Calculated properties

At the r2SCAN+rVV10 level, the reaction O(surface) + 2 HF(g) → 2 F(surface) + H2O(g) on F-modified α-Al2O3(0001) with 15.3 nm⁻² bridge-bonded F, after 2:1 F-for-O substitution of 4.4 O nm⁻² (1.37 nm² supercell) (remark: not checked against measurements; a rebuilt layer, which a real surface needn't reach) shows an avg. reaction energy, zero to current coverage of -0.77 eV and a ΔE_r averaged over the coverage interval starting at 2.9 nm⁻² and ending at this coverage of -1.11 eV.

According to HSE06//r2SCAN+rVV10, the reaction O(surface) + H2S(g) → S(surface) + H2O(g) on surface obtained from bare amorphous InGaZnO4 by removing 3.4 O per nm² and filling the vacated sites with S (1.16 nm² supercell) (remark: not checked against measurements; one patch of a glass that a learned potential made) has an avg. reaction energy, zero to current coverage of -1.26 eV and a ΔE_r averaged over the coverage interval starting at 1.7 nm⁻² and ending at this coverage of -1.08 eV.

At the r2SCAN+rVV10 level, the reaction HF(g) → F(surface) + 1/2 H2(g) on initially bare Al(100), after adsorbing 6.3 F per nm² (1.27 nm² cell) (remark: this method missed its lab check; a rebuilt layer, which a real surface needn't reach) shows an avg. reaction energy, zero to current coverage of -1.95 eV.

According to RPBE//r2SCAN+rVV10, the reaction Cl(g) → Cl(surface) on Cl-adsorbed NiAl(110) (θ = 8.7 Cl/nm², initially adsorbate-free surface) (0.92 nm² supercell) (remark: r2SCAN+rVV10 missed its lab check) has an avg. reaction energy, zero to current coverage of -2.81 eV.

According to r2SCAN+rVV10, the reaction O(surface) + H2S(g) → S(surface) + H2O(g) on initially bare anatase TiO2(101), after replacing 7.8 O per nm² by S (1.16 nm² cell) (remark: not checked against measurements) has an avg. reaction energy, zero to current coverage of 0.53 eV and a ΔE_r averaged over the coverage interval starting at 5.2 nm⁻² and ending at this coverage of 1.13 eV.

At the r2SCAN+rVV10 level, the reaction 1/2 I2(g) → I(surface) on initially bare Ag(111), after adsorbing 3.5 I per nm² (0.86 nm² cell) (remark: this method missed its lab check) shows an avg. reaction energy, zero to current coverage of -1.87 eV and a ΔE_r averaged over the coverage interval starting at 1.2 nm⁻² and ending at this coverage of -1.88 eV.

At the (RPA+rSE)@PBEsol//r2SCAN+rVV10 level, the reaction HF(g) → HF(surface, split or whole) on α-quartz SiO2(0001) with an initial geminal silanol density of 9.7 OH nm⁻², following HF adsorption at 2.8 nm⁻² (1.44 nm² supercell) (remark: not checked against measurements) shows an avg. reaction energy, zero to current coverage of -0.74 eV.

At the r2SCAN+rVV10 level, the reaction Cl(g) → Cl(surface) on initially bare InP(110), after adsorbing 5.4 Cl per nm² (1.47 nm² cell) (remark: this method missed its lab check on metals; a rebuilt layer, which a real surface needn't reach) shows an avg. reaction energy, zero to current coverage of -3.29 eV.

At the RPBE//r2SCAN+rVV10 level, the reaction H(surface) + 1/2 F2(g) → F(surface) + 1/2 H2(g) on 4H-SiC(0001), with one H on each top Si atom, after replacing 9.2 H per nm² by F (0.98 nm² cell) (remark: r2SCAN+rVV10 missed its lab check on metals; a rebuilt layer, which a real surface needn't reach; on the hexagonally stacked one of this polytype's two terraces) shows an avg. reaction energy, zero to current coverage of -3.78 eV.

At the rev-vdW-DF2//r2SCAN+rVV10 level, the reaction 1/2 S2(g) → S(surface) on S-adsorbed RuAl(110) (θ = 16.0 S/nm², initially adsorbate-free surface) (1.00 nm² supercell) (remark: r2SCAN+rVV10 missed its lab check; a rebuilt layer, which a real surface needn't reach; r2SCAN+rVV10's magnetism here may be an artefact) shows an avg. reaction energy, zero to current coverage of -2.00 eV and a ΔE_r averaged over the coverage interval starting at 12.0 nm⁻² and ending at this coverage of -1.36 eV.

At the HSE06//r2SCAN+rVV10 level, the reaction NH2(surface) + 1/2 Br2(g) → Br(surface) + 1/2 N2(g) + H2(g) on (0001) surface of β-Si3N4 bearing 6.0 NH2 and 6.0 NH per nm², after 0.7 NH2 per nm² were replaced by Br (1.50 nm² supercell) (remark: not checked against measurements) shows an avg. reaction energy, zero to current coverage of 0.20 eV.

At the r2SCAN+rVV10 level, the reaction F(g) → F(surface) on F/diamond(100), coverage 7.9 F nm⁻², adsorbed on the clean 2×1 reconstruction with symmetric dimers (1.01 nm² supercell) (remark: this method missed its lab check on metals; r2SCAN+rVV10's magnetism here may be an artefact) shows an avg. reaction energy, zero to current coverage of -4.83 eV.

At the RPBE//r2SCAN+rVV10 level, the reaction 1/2 F2(g) → F(surface) on initially bare Si(100), with buckled dimers (p(2×2)), after adsorbing 10.2 F per nm² (1.18 nm² cell) (remark: r2SCAN+rVV10 missed its lab check on metals; a rebuilt layer, which a real surface needn't reach) shows an avg. reaction energy, zero to current coverage of -4.13 eV and a ΔE_r averaged over the coverage interval starting at 8.5 nm⁻² and ending at this coverage of -3.64 eV.

At the HSE06//r2SCAN+rVV10 level, the reaction HF(g) → HF(surface, split or whole) on amorphous HfO2 with 5.0 HF nm⁻² adsorbed on the clean surface (1.20 nm² supercell) (remark: not checked against measurements; a rebuilt layer, which a real surface needn't reach; one patch of a glass that a learned potential made) shows an avg. reaction energy, zero to current coverage of -1.64 eV and a ΔE_r averaged over the coverage interval starting at 2.5 nm⁻² and ending at this coverage of -1.31 eV.

According to HSE06//r2SCAN+rVV10, the reaction HCl(g) → Cl(surface) + 1/2 H2(g) on Cl-adsorbed GaAs(110) (θ = 3.0 Cl/nm², initially adsorbate-free surface) (1.35 nm² supercell) (remark: r2SCAN+rVV10 missed its lab check on metals; a rebuilt layer, which a real surface needn't reach) has an avg. reaction energy, zero to current coverage of -0.62 eV.

At the r2SCAN+rVV10 level, the reaction 1/2 H2(g) → H(surface) on H-covered Ir(111) at a coverage of 3.9 H atoms/nm², starting from the clean surface (0.76 nm² supercell) (remark: this method missed its lab check) shows an avg. reaction energy, zero to current coverage of -0.62 eV and a ΔE_r averaged over the coverage interval starting at 1.3 nm⁻² and ending at this coverage of -0.62 eV.